First-principles data

Formula & Case & Method & Remark & Impurity–vacancy binding energy with a neighboring V_Ir (positive values mean attraction) [eV] \\
\hline
Na on Ir's site in amorphous Ir45Ta55 & mean over sites & RPBE on r²SCAN geometries & not checked against measurements; a learned potential made the glass; only 2 sites gave a value; sites were chosen for an easy hop of the host's atom & 0.08 \\